Computed values

We ran DFT (PBEsol) on tetragonal MoTaO₄ (I4₁md, tetragonal) and found that its C44 is 112.4 GPa, its Poisson's ratio νH in the Hill approximation is 0.329, its polycrystalline longitudinal sound velocity is 7.011 km/s, its speed of sound (shear waves, polycrystal) is 3.542 km/s and its elastic Debye temperature θD is 527.0 K.

We ran HSEsol on tetragonal Ru₄VNb₃ (P4/mmm, tetragonal) and found that its density of states within about 0.4 eV of the Fermi energy is 0.661 states/eV per atom.